Simulation summary

gaseous Sc(OH)3, name: trihydroxoscandium | binary-encounter-Bethe (BEB) theory on G0W0 levels//ωB97X-D3(BJ) (remark: not checked against measurements) | electron-impact TICS at 12 eV 0.246 Å² | electron-impact TICS at 15 eV 1.48 Å² | electron-impact TICS at 20 eV 3.57 Å² | electron-impact TICS at 30 eV 6.43 Å² | electron-impact TICS at 50 eV 9.14 Å² | electron-impact TICS at 70 eV 10.0 Å²
(001) slab in vacuum with 6 cation layers cleaved from bulk α-PbO2-type GeO2 (space group Pbcn), indices based on a 4.3 × 5.3 × 4.8 Å unit cell, 2×1 supercell, coverage of 2 H2O per 46 Å² on each side | r2SCAN+rVV10 (remark: not checked against measurements) | average bond length in cation layer 1 from the surface (averaged over both surfaces) 1.881 Å | average bond length in cation layer 2 from the surface (averaged over both surfaces) 1.887 Å | average bond length in cation layer 3 from the surface (averaged over both surfaces) 1.892 Å
(110) ZnF2, reaction Zn* + F* + CH3COOH(g) → Zn(CH3COO)* + HF(g) at a top Zn atom (originally bonded to 5 F), cell area 1.65 nm² | rev-vdW-DF2//r2SCAN+rVV10 (remark: not checked against measurements) | reaction energy of the ligand uptake step -0.60 eV
cubic ordered AlSb0.75As0.25 in P-43m, point defect B_As, chemically ordered alloy | r2SCAN+rVV10 | distance between B and its nearest neighbor Al in the 0 charge state 2.10 Å | off-center displacement of B (charge state 0) 0.02 Å
amorphous In-Zn oxide (In:Zn = 2:1), O atom (bonded to 2 In and 2 Zn; 2.79 Å from the defect) at an O vacancy holding one H (charge +1; as H on metal; the missing O was bonded to 3 In and 1 Zn; nearest metals In at 1.9 Å, In at 2.3 Å, In at 2.3 Å, Zn at 2.7 Å and In at 3.3 Å) | DFT-r2SCAN (remark: such values missed their lab check; a learned potential made the glass) | ¹⁷O quadrupole coupling constant (C_Q) 1.85 MHz | asymmetry parameter η of the electric field gradient tensor 0.74
the reaction MoH2Cp2* → MoHCp2* + H* on Si-terminated tetragonal MoSi2(112) precovered with 7.3 H per nm², 1.65 nm² cell | rev-vdW-DF2 (remark: the surface itself rearranges) | length of the breaking Mo-H bond in the transition state 2.40 Å | magnitude of the imaginary vibrational wavenumber at the saddle point, slab kept rigid 643 cm-1 | Bader charge on the adsorbate in the transition state (net) -0.03 e | ZPVE correction to the forward barrier height -0.08 eV
baddeleyite-type HfO2, nearest-neighbor Al_Hf–Sn_Hf pair, charge 0, spin 1/2, about C1 symmetry, nucleus: O with 1 Sn at 2.04 Å and 2 Hf at 2.07 to 2.17 Å, 2.77 Å from the atom with the most spin | r2SCAN on HSE06 geometries (remark: a lower, rearranged state exists; in a test radical the isotropic part was over 25% off the all-electron value) | a_iso(¹⁷O) -8.28 MHz | ¹⁷O anisotropic HFCC A_aniso (A∥ = A_iso + 2A_aniso) -8.05 MHz
ordered Hf0.5Zr0.5O2 in Pc, nearest-neighbor N_O–W_Hf pair, polar orthorhombic phase, Hf and Zr in alternate (001) planes, charge 0, spin 1/2, on the O site with 2 Hf and 1 Zr at a mean 2.11 Å, about C1 symmetry, nucleus: O with 1 Hf at 2.02 Å and 2 Zr at 2.03 to 2.14 Å, 2.77 Å from the atom with the most spin | r2SCAN on HSE06 geometries | Voronoi atomic spin population ρ 0.024 electrons
a shorted capacitor of polar (Pca21) Hf0.5Zr0.5O2 (001) between Ti-ended TiN(111) electrodes, 8 cation planes thick, ordered alloy, rock-salt TiN strained to fit the film, single domain, polarization counted from cubic fluorite, with Si in place of all the outermost cations at its top interface, polarized toward the top interface | spin-polarized r2SCAN+rVV10 on geometries relaxed without spin (remark: the same calculation in HSE06 missed its lab check; an interface reacted) | φ_Bn at the interface where P points from the electrode into the film 0.81 eV | electron barrier Φ_e at the interface with positive bound polarization charge 0.40 eV | p-type SBH (polarization away from the interface) 3.78 eV | p-type Schottky barrier with polarisation pointing towards the interface 4.18 eV
cubic Co in Fm-3m, Mn_Co-H_i pair, supercell of 108 sites, pair distance 1.84 Å, 4 shared host neighbours, H with 5 neighbouring Co | RPBE on rescaled r2SCAN geometries (remark: not checked against measurements) | binding energy (positive for attraction) 0.063 eV
pristine (0001) facet of hexagonal-phase La2O3, Hf atom (bonded to 4 N, and to O of the surface) of intact adsorbed Hf(NMe2)4, coverage = 0.83/nm2 | r2SCAN+rVV10 | smallest bond length d(Hf–N) 2.10 Å | maximum Hf–N bond length 2.14 Å | interatomic distance of the Hf-O bond (adsorbate to substrate) 2.11 Å | height h above the top non-H atom of the adsorbate-free slab 2.4 Å
α-Al2O3, nearest-neighbor Ca_Al–Y_Al pair, charge 0, spin 1/2, about C1 symmetry, nucleus: Y with 8 O at 2.07 to 3.00 Å, part of the defect, 4.13 Å from the atom with the most spin | DD-PBE0 on HSE06 geometries | Voronoi atomic spin population ρ 0.009 electrons